Computed values

| crystal | space group | method | energy of formation [eV/atom] |
|---|---|---|---|
| SrGaAl$_{2}$As | P3m1 | SevenNet-l3i5 (machine-learned potential) | -0.4 |